Computed values

formula, space group, case, theory, remark, result
ZrSn2S4Se2, "P3m1, No. 156", -, LDA, -, electron band mass 0.50 m_e
Nb2Se5, "C2/c, No. 15", -, MACE-MPA-0 (machine-learned potential), -, V/N 25.7 A^3/atom
Al5P2AsN2, I-4m2, at 3 GPa, LDA, doubtful, birefringence n∥ − n⊥ relative to the optic axis 0.096
Si2Ge3C, Imm2, +1% biaxial strain in the (001) plane, r²SCAN, -, largest Ge–ligand distance in the first coordination shell 2.406 angstrom; relative change in the (001) interplanar spacing -0.708 %
CdPSeO2, C2/m, -, r2SCAN+D3(BJ), -, lowest zone-center optical phonon frequency (negative if imaginary) 32.77 1/cm
Rb5AgSOTe, P4mm, -, evGW0@r2SCAN, -, calculated minimum direct energy gap 3.252 eV
ordered Ta0.5Nb0.5Mn, "P4/mmm, No. 123", -, HSE, -, calculated bandgap energy 0.00 eV
Ru2Ag, P-6m2, -, GGA-PBEsol, -, ΔEf 0.32 eV atom⁻¹
cinnabar (HgS), P3221, -1.5% biaxial strain in the (10-10) plane, rev-vdW-DF2, -, "strain energy per atom 1.516 meV per atom; average in-plane normal stress (+ tensile, − compressive) -0.668 GPa"
PtNbSi, "P4/nmm, No. 129", -, TPSS, -, ΔEf -0.66 eV atom⁻¹
Ag4ScZr3, "I4mm, No. 107", -, WC, -, N(E) within ~0.2 eV of EF 0.640 states/eV per atom
osmium tetroxide (OsO4), "I-42m, No. 121", at 6 GPa, r2SCAN+D3(BJ), -, calculated minimum direct energy gap 3.401 eV